Calculated properties

TaGe9 (Pmma) | r²SCAN | formation enthalpy 0.05 eV per atom
stannic selenite (P-3) | r2SCAN+U+rVV10 | computed bandgap 3.26 eV
Mg4BAsSe4 (P3m1) | r2SCAN+rVV10 | formation enthalpy -1.11 eV per atom
ScAlNb2Te6 (Pmn21) | r2SCAN+rVV10 | magnetic moment per atom 0.00 Bohr magnetons per atom